First-principles data

| crystal | system | method | remark | result |
|---|---|---|---|---|
| gas-phase bond fission of ZrHCl yielding ZrCl + H | - | CCSD(T)//ωB97X-D3(BJ) | not checked against measurements; a ground state's spin is unsure | D_0 3.17 eV |
| a regular Al-O bond near the interface of amorphous Al2O3 on amorphous InGaZnO4 | 0.3 Å into the amorphous InGaZnO4 from interface 1, total charge 0, reaction: among the atoms of Al-O + H2, a step that breaks In-O, Zn-O, Zn-O and H-H and forms Zn-O, Zn-H, Zn-O and O-H | r²SCAN | one path at one site in one model; a more direct path may be much lower; only H's modes are counted; not checked against measurements | ΔE_ZPE‡ (forward, H) -0.032 eV; ZPE correction to E_a,fwd with D in place of H -0.023 eV; ΔZPE‡_rev (H) -0.113 eV; zero-point correction to the reverse barrier with deuterium -0.080 eV; ZPE(final state) − ZPE(initial state), H isotope 0.081 eV; ZPE correction to the reaction energy (D) 0.057 eV |
| TS for the gas-phase reaction of HfCl4 with Si(NH2)4 to give Hf(NH2)Cl3 and SiCl(NH2)3 | singlet path; second reactant: a molecular model of an amino group; surface modeled: silicon nitride | ωB97X-D3(BJ) | another of the model's groups binds in the highest saddle, which may lie too low | bond-forming Si···Cl distance 2.34 Å; BO_Mayer(Si–Cl) of the forming bond 0.75 |
| bare Ru(0001) | reaction Hf(MeCp)2Me(OMe) → C14H19HfO* + H* (by C-H scission; Hf(MeCp)2Me(OMe) = methoxo(methyl)bis(methylcyclopentadienyl)hafnium) at a full inhibitor layer of butanal (bound by butanal → C4H7O* + ½ H2; 3.8 per nm²), 1.57 nm² cell | r2SCAN+rVV10 | not checked against measurements; a product has no bond to the surface, and might desorb; the inhibitors move aside, over an unknown barrier | E(adsorbed products) − E(separated reactants) 0.50 eV |